First-principles data

Within GGA-PBEsol, rhombohedral Bi (remark: doubtful: the k-mesh, or the interpolation on it, may be too coarse) is found to have an average DOS within approximately ±0.4 eV of the Fermi level of 0.205 states/eV per atom.
C4HfNb2Ta (P-6m2, No. 187) (1/1 superlattice) was studied in GGA-PBE, where its average DOS within approximately ±0.4 eV of the Fermi level equals 0.321 states/eV per atom.
Within PET-OMat-S (machine-learned potential), CHf4N3 (C2/m, No. 12) is found to have a compression modulus of 250 GPa.
Within PBE+D2, NbMoSe4 (P-6m2) (remark: doubtful: it includes the strain energy of another functional's geometry) is found to have an E_form of -0.73 eV atom⁻¹.
Within LDA, GeO4Si (F-43m, No. 216) (1/1 superlattice) is found to have a density ρ of 2.458 g cm⁻³, a mean nearest-neighbor separation of 1.617 Å, a cell parameter a of 7.635 Å, an average distance between Si and its 4 nearest neighbours of 1.599 Å and an average distance between Ge and its 4 nearest neighbours of 1.707 Å.
Within PET-OMAD-S (machine-learned potential), HgMg2Pt2Si2Tl (P3m1, No. 156) (1/1 superlattice) is found to have an E_form of -0.38 eV atom⁻¹.
MgO6Sn2Zn (Pm, No. 6) (1/1 superlattice) was studied in GGA-PBEsol, where its E_form equals -1.75 eV atom⁻¹.
A two-dimensional crystal of SSeW (double layer, 180° relative rotation, S facing a hollow of the other layer) was studied in r2SCAN+D3(BJ)+SOC (remark: doubtful), where its ionization energy equals 4.36 eV.
A sheet of SnS2 (two layers, turned 180°, S over S) was studied in PBE+D3(BJ), where its ionization energy equals 6.74 eV.
Ni7Sn2Si2 (P3m1) (2 + 2 superlattice) was studied in GGA-PBE, where its average DOS within approximately ±0.4 eV of the Fermi level equals 0.594 states/eV per atom.
MoTaZr (Cmmm, No. 65) (1/1 superlattice) was studied in r²SCAN, where its average DOS within approximately ±0.4 eV of the Fermi level equals 1.084 states/eV per atom.
Within MACE-MPA-0 (machine-learned potential), AlInNSb (P3m1, No. 156) is found to have a compression modulus of 60 GPa.
A two-dimensional crystal of GaInS2 (bilayer, parallel stacking, S above subsurface S) was studied in PBE+D3(BJ), where its theoretical lowest direct band-gap energy E_dir equals 1.393 eV.
Within revPBE, TiNbCuRuAl4 (Pmm2) (1 + 1 superlattice) is found to have a volume per atom of 15.5 Å^3/atom.
MnO3Ru (R3c, No. 161) was studied in GGA-PBE, where its cell parameter a equals 5.007 Å, its c-axis length equals 14.28 Å, its density ρ equals 6.554 g cm⁻³, its mean nearest-neighbor separation equals 1.962 Å and its average distance between Mn and its 6 nearest neighbours equals 2.027 Å.
A two-dimensional crystal of SeTe2Y2 (two monolayers stacked with a 180° twist, tellurium above yttrium) was studied in HSE, where its theoretical electronic band gap equals 1.30 eV.
Ag2Th (P6/mmm, No. 191) was studied in AM05, where its E_form equals -0.18 eV atom⁻¹.
Within r²SCAN, AsGeMgP (P-4, No. 81) (2/2 superlattice) is found to have a theoretical electronic band gap of 1.58 eV.
A two-dimensional crystal of GaTe (parallel-stacked bilayer, Te on top of Te) was studied in r²SCAN, where its ionization energy equals 5.28 eV.
Si2Sn (Imma, No. 74) was studied in RPBE, where its average DOS within approximately ±0.4 eV of the Fermi level equals 0.161 states/eV per atom.
A sheet of WS2 (two layers, turned 180°, S over a hollow) was studied in LDA, where its electron affinity equals 4.14 eV.
Ge4PdPt3 (Pm, No. 6) was studied in GGA-PBE, where its average DOS within approximately ±0.4 eV of the Fermi level equals 0.272 states/eV per atom.
Au3CuSn4 (P2/m, No. 10) was studied in r²SCAN, where its E_form equals -0.10 eV atom⁻¹.
Within GGA-PBE, CuPt (P4/mmm) (1 + 1 superlattice) is found to have a Drude plasma energy ħω_p averaged over directions of 6.521 eV, an in-plane Drude plasma frequency of 6.824 eV, a c-axis Drude plasma frequency of 5.870 eV, a ρ_0λ averaged over transport directions of 7.021 10⁻¹⁶ Ω m², a basal-plane ρλ of 6.241 10⁻¹⁶ Ω m² and a product of resistivity and electron mean free path along the c direction of 9.358 10⁻¹⁶ Ω m².